Computed values

Ta2Nb4Ga3C3 (C2/c) | r2SCAN | energy of formation -0.6 eV/atom